PBE gives NaYbS2 (No. 166) (fixed NaYbSe2 cell) (remark: doubtful) a hole mass (harmonic mean over directions) of 0.548 m_e.

r²SCAN predicts that Ba2TiSnO6 (No. 123) (-1.2% uniaxial strain parallel to [001]) (remark: doubtful) has a hole mass (harmonic mean over directions) of 1.157 m_e.

rSCAN gives Ag3SCl (No. 146) a hole mass (harmonic mean over directions) of 2.109 m_e.

PBE predicts that Pb5Zr3Ti2O15 (No. 160) ((0001) in-plane biaxial strain of +2.4%, no out-of-plane cell relaxation) (remark: doubtful) has a hole mass (harmonic mean over directions) of 0.987 m_e.

r²SCAN gives LiBiI4 (Imma) (-0.5% biaxial strain in the (001) plane) (remark: doubtful) a hole mass (harmonic mean over directions) of 0.812 m_e.

PBE+D3(BJ) predicts that GeF2 (No. 62) (-0.75% (001) biaxial strain) (remark: doubtful) has a hole mass (harmonic mean over directions) of 6.980 m_e.

r²SCAN predicts that hexagonal LiO (No. 194) (uniaxial [11-20] strain of +1%, laterally clamped) (remark: doubtful) has a hole mass (harmonic mean over directions) of 2.754 m_e.

LDA gives Li2TiWF12 (R-3m) (+3% biaxial strain in the (0001) plane) (remark: doubtful) a hole mass (harmonic mean over directions) of 6.512 m_e.

PBE predicts that Ga2AlPAs2 (No. 44) (-1% (001) biaxial strain) has a hole mass (harmonic mean over directions) of 0.168 m_e, an energy relative to the unstrained cell of 1.765 meV/atom and a mean in-plane stress, positive in tension of -1.186 GPa.

r2SCAN+rVV10 predicts that Ge4SSe2Te (No. 6) has a hole mass (harmonic mean over directions) of 0.915 m_e.

PBE predicts that a sheet of PbCl2 has a hole mass (harmonic mean over directions) of 1.878 m_e.

PBEsol gives ordered In0.75Al0.25P (No. 8) a hole mass (harmonic mean over directions) of 0.195 m_e.